Benchmark for Dy3GaS6 (Cmc21)

Density
- calculated, HSE06+D3: 5.73 g/cm³
- calculated, DFT (r2SCAN): 5.47 g/cm³
- calculated, r2SCAN+rVV10: 5.54 g/cm³
- experiment: 5.58 g/cm³ (orthorhombic, X-ray density)